First-principles data

monoclinic sodium iron molybdenum oxide (NaFeMo2O8) (C2/c)
functional: r²SCAN+U
maximum spin polarization of the current over all directions: 0.0 %
largest altermagnetic band splitting: 0.00 eV
mean altermagnetic band splitting: 0.000 eV
energy gain of the most stable altermagnetic configuration over the lowest non-altermagnetic one: -3.1 meV per magnetic atom